1. ordered RuAs0.5P1.5 [Pm]: r2SCAN meta-GGA bulk modulus B0 189 GPa
2. AlSi2Te6Tl [P1]: r²SCAN+rVV10 ρ 5.27 g/cm³, energy above the lowest-energy combination of other phases 10 meV per atom, cohesive energy 3.33 eV per atom
3. F4HgPb [Fddd]: PBEsol, harmonic PBEsol frequency of the lowest zone-center optical mode (imaginary given as negative) 32 cm^-1, PBEsol wavenumber of the highest mode at q = 0 with no LO-TO correction 348 cm^-1, lowest cell-doubling zone-boundary phonon frequency from PBEsol (imaginary frequencies given as negative) -26 cm^-1, PBEsol frequency of the most unstable phonon mode (negative, or 0 if no mode is unstable) -26 cm^-1, upper edge of the PBEsol phonon spectrum 356 cm^-1
4. F6RbSb [R-3]: HSE06 hybrid DFT net magnetic moment μ 0.00 Bohr magnetons per atom
5. Bi4Ni5S4 [Fmm2]: r²SCAN+rVV10 volume 18.7 Å³ per atom
6. AuLaPt [Imm2]: r²SCAN+rVV10 volume 22.8 Å³ per atom
7. CuScSeSrTe2 [Cmcm]: r2SCAN meta-GGA volume 26.0 Å³ per atom
8. NiPSe3 [C2/m]: GGA-PBEsol W (frontier d-orbital bandwidth) 1.31 eV, dominant hopping parameter t for the frontier d bands 0.217 eV, frontier d-level spread 0.01 eV
9. LaLuN2 [R-3m]: HSEsol computed band gap Eg 0.80 eV
10. K2LiInF6 [P-3m1]: PBE0 computed band gap Eg 8.26 eV
11. AcVF6 [R-3]: r²SCAN+rVV10 (remark: the magnetic order is undecided) maximum magnetic moment on an individual atom 1.51 Bohr magnetons, μ0M 0.23 T, energy by which FM order is favored over the best competing order 0.0 meV per magnetic atom
12. ordered FeGa0.5Al0.5 [Fm-3m]: GGA-PBEsol maximum magnetic moment on an individual atom 0.69 Bohr magnetons, μ0M 0.34 T, absolute value of the spin polarization at EF 72 %, energy by which FM order is favored over the best competing order 14 meV per magnetic atom
13. CGd3Sn [Pm-3m]: r2SCAN meta-GGA shear elastic modulus 58 GPa, Young's modulus E 141 GPa
14. MgZrIn2 [I4/mmm]: the RPA on formation and cohesion (on PBEsol's orbitals) (remark: from hcp Zr and fcc In) ΔEf^RPA -0.25 eV per atom
15. Bi2Fe2Mo2O13 [P312]: r2SCAN meta-GGA formation energy -1.65 eV per atom
16. K2TiS3 [Cmcm]: HSEsol net magnetic moment μ 0.00 Bohr magnetons per atom
17. Cr3C2 [Pnma]: r2SCAN meta-GGA formation energy 0.00 eV per atom; vs observed: formation enthalpy = -87.8 kJ/mol, or -0.182 eV/atom (orthorhombic, 298 K)
18. As2S2Se [Cm]: r²SCAN+rVV10 E_exf 14.6 meV/Å²
19. F5FeK3 [C2/c]: r²SCAN+U formation energy -2.77 eV per atom
20. Na3Ni10O20 [P-1]: r²SCAN+rVV10 (remark: the magnetic order is undecided) net magnetic moment μ 0.00 Bohr magnetons per atom
21. PbFCl-type OSZr: HSE06 hybrid DFT computed band gap Eg 1.66 eV
22. LaNiP [P63/mmc]: GGA-PBE net magnetic moment μ 0.00 Bohr magnetons per atom
23. NaScSe6Zr2 [P-31m]: HSE06 hybrid DFT computed band gap Eg 1.41 eV
24. CLi2N2 [I4/mmm]: HSE06 hybrid DFT computed band gap Eg 4.88 eV